r2SCAN+rVV10 shifted to the HSE06 gap run on Rb3NaCe2Te6 [C2/m] finished: refractive index for 589 nm light polarised parallel to the a-axis = 2.64, index of refraction along b at a wavelength of 589 nm = 2.68, refractive index along c* at a wavelength of 589 nm = 2.73
r2SCAN+rVV10 shifted to the HSE06 gap run on C12H19O4P [P21] finished: index of refraction along b at a wavelength of 589 nm = 1.61, index of refraction at 28° to the a-axis for a wavelength of 589 nm = 1.64, refractive index at 589 nm at 18° to the c axis = 1.70
r2SCAN+rVV10 shifted to the HSE06 gap run on Rb2TaTe3 [P-1] finished: index of refraction at 27° to the a-axis for a wavelength of 589 nm = 2.38, 589 nm refractive index along an indicatrix axis inclined at 33° to b = 2.49, refractive index at 589 nm at 49° to the c axis = 2.73
r2SCAN+rVV10 shifted to the HSE06 gap run on HgSnI2 [R3m] finished: refractive index for 589 nm light polarised normal to the c axis = 3.00, refractive index nc at 589 nm = 3.14
r2SCAN shifted to the HSE06 gap run on KTc(SO4)2 [R-3] finished: refractive index for 589 nm light polarised normal to the c axis = 1.77, refractive index nc at 589 nm = 1.73
r2SCAN+rVV10 shifted to the HSE06 gap run on C10H13Br2N [Fdd2] finished: refractive index for 589 nm light polarised parallel to the a-axis = 1.72, index of refraction along b at a wavelength of 589 nm = 1.77, refractive index nc at 589 nm = 1.88
r2SCAN shifted to the HSE06 gap run on sodium lanthanum titanate [Pmn21] finished: refractive index for 589 nm light polarised parallel to the a-axis = 2.35, index of refraction along b at a wavelength of 589 nm = 2.35, refractive index nc at 589 nm = 2.33
r2SCAN+rVV10 shifted to the HSE06 gap run on Na3La2HoSe6 [C2/m] finished: refractive index along c* at a wavelength of 589 nm = 2.40, refractive index for 589 nm light polarised parallel to the a-axis = 2.57, index of refraction along b at a wavelength of 589 nm = 2.57
r2SCAN shifted to the HSE06 gap run on GeNb(PO4)3 [R3c] finished: refractive index for 589 nm light polarised normal to the c axis = 1.77, refractive index nc at 589 nm = 1.75
r2SCAN+rVV10 shifted to the HSE06 gap run on Ca(ClO4)2·4H2O [P-1] finished: refractive index at 589 nm at 47° to the c axis = 1.55, index of refraction at 32° to the a-axis for a wavelength of 589 nm = 1.56, 589 nm refractive index along an indicatrix axis inclined at 42° to b = 1.57
r2SCAN+U shifted to the HSE06 gap run on Na5Fe3F14 [P21/c] finished: index of refraction along b at a wavelength of 589 nm = 1.47, refractive index for 589 nm light polarised parallel to the a-axis = 1.47, refractive index along c* at a wavelength of 589 nm = 1.48
r2SCAN+rVV10 shifted to the HSE06 gap run on K3PuP2S8 [P21/c] finished: index of refraction along b at a wavelength of 589 nm = 2.05, refractive index nc at 589 nm = 2.07, refractive index for 589 nm light polarised parallel to the a-axis = 2.12